First-principles data

* monoclinic Y2ScAlO6 [P21/c]: r2SCAN meta-GGA modulus of elasticity in shear 105 GPa, E 267 GPa, Poisson's ratio 0.27, volumetric mass density 5.12 g/cm³, bulk modulus (K) 196 GPa, A^U 0.17
* cubic Cu7P [Fm-3m]: r2SCAN meta-GGA average Bader charge of Cu 0.08 e, average Bader charge of P -0.53 e
* rhombohedral ZnTiF6 [R-3]: r2SCAN meta-GGA elastic modulus c11 50.4 GPa, elastic modulus c12 -19.3 GPa, elastic modulus c13 19.1 GPa, elastic modulus c33 85.8 GPa, elastic modulus c44 42.0 GPa, elastic modulus c14 -18.9 GPa
* MgAlO(AsO4) [C2/c]: r2SCAN meta-GGA theoretical band-gap energy 3.30 eV